Computed values

compound; space group; method; VB1–VB2 splitting [eV]
CeCdPa2O8; I-4m2; r2SCAN meta-GGA; 0.10
TlSrCl3; No. 63; r2SCAN+rVV10; 0.28
AgAlGeSe4; No. 82; r2SCAN+rVV10; 0.37
CsSrAsS4; No. 11; r2SCAN+rVV10; 0.03
SrYCuTe2Se; Cmcm; r2SCAN+rVV10; 0.00
RbNbO(AsO4)Cl; No. 129; r2SCAN meta-GGA; 0.00
Fr2MgSe2; No. 72; r2SCAN+rVV10; 0.20
CaIn2HfO6; R3; r2SCAN meta-GGA; 0.00
Sr6S5; No. 12; r2SCAN+rVV10; 2.98
BaCN2; No. 166; r2SCAN meta-GGA; 0.00
CsBaErO3; Cmcm; r2SCAN meta-GGA; 0.00
Cs2GeB4S9; No. 5; r2SCAN+rVV10; 0.34
BaP8; No. 2; r2SCAN meta-GGA; 0.41
AlNbO4; P2/c; r2SCAN meta-GGA; 0.00
CsRbAgSb; Ama2; r2SCAN+rVV10; 0.09
CuInSiS4; No. 82; r2SCAN meta-GGA; 0.00
FrRbAu4P2; No. 119; r2SCAN+rVV10; 0.00
tetragonal Rb2KInF6; -; r2SCAN meta-GGA; 0.00
BaHgZnF6; No. 149; r2SCAN meta-GGA; 0.00
Sr4Cu2O7; No. 14; r2SCAN meta-GGA; 0.08
BaTaF7; P21/c; r2SCAN meta-GGA; 0.00
CaLaCuTe2Se; No. 63; r2SCAN+rVV10; 0.08
CaB2O4(I); -; r2SCAN meta-GGA; 0.00
LuSb2O4I; No. 123; r2SCAN meta-GGA; 0.31
Cs2Sb3O(PO4)3; No. 2; r2SCAN meta-GGA; 0.12
C16H32Cl2Ga2N2O2; P-1; r2SCAN+rVV10; 0.13
KBaHI2; P4/nmm; r2SCAN+rVV10; 0.54
Sr4As2O; No. 11; r2SCAN+rVV10; 0.35
PbTaSbO6; P-31c; r2SCAN meta-GGA; 1.17
Cs3RbAu4; Pmmm; r2SCAN meta-GGA; 0.89
Ba3Sn2As4; C2/c; r2SCAN+rVV10; 0.13
LiBa4Bi3O12; No. 229; r2SCAN meta-GGA; 0.00